surface dissociation AlH(N(CH3)2)* → AlH* + N(CH3)2* on RhAl(110) with Al/Rh termination / rev-vdW-DF2 (remark: this method puts whole depositions too far uphill) / ΔE_rxn (species adsorbed separately) 0.75 eV
hydroxylated bixbyite Y2O3(111) slab with 3.1 OH_br per nm² plus 4.1 adsorbed HF per nm², 1.94 nm² supercell / r2SCAN+rVV10 (remark: from a provisional projection) / average F-Y ICOHP for added F bonded to 4 Y (at least one of them more than 0.6 Å above the F) -2.32 eV / average ICOBI-derived bond order between added F and its bonded Y neighbors (4 in all, at least one more than 0.6 Å above it) 0.22
HF2⁻-induced splitting of the Si–N bond of the water-solvated silicon nitride cluster Si(OH)2F-NHSiH3, 3 extra explicit H2O, [etchant] = 1 M, associative pathway / r2SCAN-D4/SMD//B3LYP-D4 (remark: this method missed its lab check) / Gibbs energy change ΔG for forming the prereaction complex from the separated reactants at 25 °C -0.9 kJ mol⁻¹ / relative Gibbs energy of TS1 (Si-F bond forming and H transfer, 25 °C, separated reactants taken as zero) 25.1 kJ mol⁻¹ / ΔG of the first intermediate (adduct) vs. separated reactants at 25 °C -2.7 kJ mol⁻¹ / relative Gibbs energy of TS2 (2 H transfers, 25 °C, separated reactants = 0) 11.7 kJ mol⁻¹ / ΔG(IM2) relative to isolated reactants (adduct, T = 25 °C) -15.4 kJ mol⁻¹ / relative Gibbs energy of TS3 (Si-N scission, 25 °C, separated reactants = 0) -14.5 kJ mol⁻¹
substitutional CH3 on the Se site in a freestanding 2H-WSe2 monolayer / HSE06 (remark: the same atoms are lower as another defect; not checked against measurements) / formation energy when neutral (from graphite, H2 gas and solid Se) 3.16 eV
C40 TaSi2 [P6222], r2SCAN structure / r2SCAN + spin-orbit coupling / specific Sharvin conductance, (0001) plane 0.332 ×10¹⁵ S/m² / specific Sharvin conductance, (10-10) plane 0.358 ×10¹⁵ S/m² / specific Sharvin conductance, (11-20) plane 0.371 ×10¹⁵ S/m² / specific Sharvin conductance, (10-11) plane 0.383 ×10¹⁵ S/m²
Mo-Mo contact between bcc (110) faces with interfacial O at 3.6 at/nm², stack order bottom → top, close-packed rows ∥ / LAK + Landauer transport (remark: the same calculation in r2SCAN missed its lab check on sharp joins of pure metals; an idealized interface) / RA 0.405 fΩ m² / ⟨R⟩, average electron reflection probability 31.2 % / Landauer conductance per unit area 0.7687 ×10¹⁵ S/m²
Mn at the Σ7 (321)[-111] symmetric tilt grain boundary in fcc Ir, 1.21 solute atoms per nm² / PBEsol (remark: the same calculation in r2SCAN missed its lab check; the functionals disagree on the sign) / energy change on moving the solute from its most stable bulk Ir site to the most stable segregation site (negative if bound) 0.03 eV
the reaction Ti(HN(CH3)2)(NH2)* → Ti(NH2)* + HN(CH3)2* on N/Ti-terminated TiN(100) / harmonic transition-state theory on r2SCAN+rVV10//rev-vdW-DF2 (remark: the same calculation in rev-vdW-DF2 missed its lab check on barriers) / base-10 logarithm of the forward reaction rate constant in s⁻¹ at 200 °C 2.6 / base-10 logarithm of the forward reaction rate constant in s⁻¹ at 300 °C 4.4 / base-10 logarithm of the forward reaction rate constant in s⁻¹ at 400 °C 5.6 / log10 of the reverse reaction rate per site in s⁻¹ at unit coverages and 300 °C 6.8
[Ag(NO3)(H2O)3] species in an aqueous medium, distorted tetrahedral, singlet, ligand bound by 1 O; ligand, in any protonation state: nitrate / B3LYP-D4/C-PCM with no outer waters / oxygen–hydrogen bond length for the most positive hydrogen 0.971 Å / zero-point vibrational energy 226.2 kJ mol⁻¹ / number of atoms directly bonded to the silver atom 4
amorphous In-Zn oxide (In:Zn = 1:2), O atom (of a hydroxyl; neighbours Zn at 2.03 Å (which has 4 O), In at 2.20 Å (6 O); H at 0.985 Å; 0.99 Å from the defect) at interstitial H (charge -1; as a hydroxyl; nearest metals Zn at 2.4 Å, In at 2.4 Å, In at 2.8 Å, Zn at 3.0 Å and In at 3.0 Å) / LAK ΔSCF on r2SCAN geometries (remark: a learned potential made the glass; it may ionize in a larger cell; metals trap two of the electrons, and in HSE06 such forms are almost never as stable as charge +1; without the cell's charged background, about 0.2 eV higher per unit of positive charge) / core-electron binding energy shift ΔCEBE of O 1s from the O mean in the defect-free film 0.70 eV
clean tungsten (110) surface, reaction Mo(PhEt)2 → C16H19Mo* + H* (by C-H scission; Mo(PhEt)2 = bis(ethylbenzene)molybdenum) at a full inhibitor layer of (dimethylamino)trimethylsilane (bound by SiMe3(NMe2) → SiC5H14N* + ½ H2; 2.0 per nm²), surface cell area 1.48 nm² / optB88-vdW//r2SCAN+rVV10 (remark: not checked against measurements; a structure isn't fully relaxed; other bonds change too; the inhibitors move aside, over an unknown barrier) / ΔE_rxn (separated reactants → adsorbed products) 0.69 eV
gaseous CoF2, 10 Pa in 100 Pa of N2 / unimolecular rate theory on ωB97M(2)//PBE0-D3(BJ) (remark: the same calculation in ωB97M-V missed its lab check on main-group rates) / upper-limit log10 k_tot (k_tot in s⁻¹), single-step unimolecular dissociation, all channels, 100 °C -60.3 / upper-limit log10 k_tot (k_tot in s⁻¹), single-step unimolecular dissociation, all channels, 200 °C -45.2 / upper-limit log10 k_tot (k_tot in s⁻¹), single-step unimolecular dissociation, all channels, 300 °C -35.5 / upper-limit log10 k_tot (k_tot in s⁻¹), single-step unimolecular dissociation, all channels, 400 °C -28.6